Simulation summary

According to r²SCAN, B20 manganese monosilicide has an ε_misfit on Si(111) (best match with symmetry retained) of 3.5 %, a minimum matching area on Si(111) within 2% lattice mismatch of 231 Å², an ε_misfit for the best simple lattice match to Si(111) without symmetry breaking of 3.5 % and an ε_misfit on Si(111) (best simple lattice match) of 3.5 %.